Task: estimate the DFT-HSE06 result for zircon (ZrSiO₄).
Answer: calculated smallest direct gap 6.73 eV

Q: What does r2SCAN+rVV10 give for the K₃Nb₃O₁₂B₂(101̄1) surface (space group P31m) (remark: may be polar)?
A: The γ_surf is 1.27 J m⁻².

Q: What does VASP (PBEsol with hybrid band edges) give for Si, doped with 10^17.5 cm⁻³ Ga and 10^20 cm⁻³ Sn, grown at 1200 °C with 10^−3 bar of hydrogen?
A: The decimal logarithm of the hole number density per cubic centimetre is 17.44 and the acceptor ionization energy is 0.0431 eV.

Task: estimate the DFT-r2SCAN result for Ag₄Ca₇Si₄ (space group Immm).
Answer: ΔEf -0.44 eV atom⁻¹

Q: What does r2SCAN+rVV10 give for Zn3BeS4 (space group R3m)?
A: The magnetic moment per atom is 0.00 Bohr magnetons per atom.

Q: What does DFT-r2SCAN give for ZnCuS₂ (space group P4̄m2)?
A: The theoretical density is 4.37 g/cm³, the energy relative to the most stable decomposition products is 36 meV atom⁻¹, the cohesive energy per atom is 3.42 eV atom⁻¹ and the density of states at the Fermi energy is 0.42 per eV per atom.

Task: estimate the r2SCAN+rVV10 result for the (110) surface of LiAsF6 (space group P42/m).
Answer: γ_surf 0.20 J m⁻²

Task: estimate the VASP (PBE, half hole) result for the oxygen-bridged silicon dimer terminated by NC– (left) and –H (right) at a strain of +2%.
Answer: shift of the nitrogen 1s core level -1.20 eV and Si 2p binding energy shift of the left atom 1.34 eV

Task: estimate the r2SCAN+rVV10 result for KCl₃ (space group C2/m).
Answer: theoretical density 2.18 g/cm³ and cohesive energy per atom 2.45 eV atom⁻¹

Task: estimate the DFT-r2SCAN result for Y₂LiKO₄ (space group R3m).
Answer: theoretical density 4.07 g/cm³ and cohesive energy per atom 5.80 eV atom⁻¹

Task: estimate the r2SCAN+rVV10 result for ThIr3Sn2 (space group P6/mmm).
Answer: ΔEf -0.42 eV atom⁻¹

Q: What does DFT-r2SCAN give for Ca26CuS27 (space group I4/mmm)?
A: The volume per atom is 22.9 Å³ per atom.